Simulation summary

formula & symmetry & functional & remark & net magnetic moment μ [μB per atom] \\
\hline
K3Na2Lu7O13 & Pmn21 & r²SCANh & - & 0.00 \\
Th₂Ru₃Ir₃B₄ & Cmmm & r2SCAN & - & 0.02 \\
PdRhO₄ & P2/m & PBEsol & - & 0.00 \\
KCrVF₆ & F-43m & PBE & - & 0.00 \\
BaAg₂Hg₂O₄ & P4/nbm & r²SCAN+rVV10 & - & 0.00 \\
Rb₃PO₄ & I-42m & r2SCAN & - & 0.00 \\
MnCo₆ & R-3 & r2SCAN & - & 2.04 \\
Cs₂LiInH₆ & P-3m1 & r²SCANh & - & 0.00 \\
hexagonal Gd2O2S & P-3m1 & r²SCAN+rVV10 & - & 0.00 \\
Na2AuP & Cmcm & r2SCAN & - & 0.00 \\
WO₂Cl₂ & Fmm2 & PBEsol & - & 0.00 \\
KAgNi₂F₆ & Pmn2₁ & r²SCAN+U & - & 0.00 \\
Pa₂Os₂Sn & P4/mbm & r2SCAN & - & 0.00 \\
Fe(OH)₂Cl·H₂O & P1 & r2SCAN & - & 0.00 \\
ZrTc2O6 & P-31m & r2SCAN & - & 0.00 \\
Hf₅Ge₃ & P6₃/mcm & r2SCAN & - & 0.00 \\
Ba₂ZrReO₆ & P4/mmm & r2SCAN & - & 0.00 \\
KZnSb & P63/mmc & r²SCAN+rVV10 & - & 0.00 \\
LiYW₂O₈ & P2 & r2SCAN & - & 0.00 \\
AgMnCl₃ & R-3 & r²SCAN+U+rVV10 & - & 0.00 \\
AgCd₂GaO₄ & P-3m1 & r2SCAN & - & 0.00 \\
CuAlF₅ & Pmmm & r2SCAN & - & 0.00 \\
LiFeO(PO4) & Cmme & r²SCAN+U & the magnetic order is undecided & 0.50 \\
Mn₂Co₃Ge & Immm & r2SCAN & - & 1.50 \\
K₃AgCu₂O₆ & P-1 & r²SCAN+rVV10 & - & 0.00 \\
LiCuGa₂Te₄ & I-42m & r²SCAN+rVV10 & - & 0.00 \\
LiNbO3-type FeScO₃ & - & r²SCAN+rVV10 & - & 0.00 \\
RbCa(OH)₃ & R3 & optB86b-vdW & - & 0.00 \\
MgFe₂Br₆ & Pnnm & r²SCAN+U+rVV10 & - & 0.00 \\
VOF & Pmn21 & r²SCAN+rVV10 & - & 0.67 \\
Li₂AuBr₃ & C222 & HSE06 & - & 0.00 \\
Zr₂IrAl₃ & R-3m & r2SCAN & - & 0.00 \\